Calculated properties

With r2SCAN, we obtain for Al$_{6}$Mg$_{5}$O$_{14}$ [P2/m, #10] a bulk modulus of 183 GPa.
With PBEsol, we obtain for NaCa3Bi3 [R3c] a bulk modulus of 32 GPa.